Simulation summary

Formula	Space group	Case	Method	Result
Bi4As2S3	P4/mmm	-	r²SCAN+rVV10	total magnetic moment per atom 0.00 μB per atom
DyPtAu	I4mm	(112) surface	r2SCAN meta-GGA	γ_surf 1.19 J/m2
GeMoO4	R-3m	-	r2SCAN meta-GGA	ρ 4.96 g/cm^3; decomposition energy ΔE_d (compound minus competing phases) 309 meV atom⁻¹; cohesive energy of the solid 5.13 eV atom⁻¹; density of states at the Fermi level 0.26 per eV per atom
MoAsO4	P21/c	gap: HSE06, wavelength: 490, thickness: 500	r²SCAN+U	calculated Kane parameter E_p for the transition across the lowest direct bandgap 0.02 eV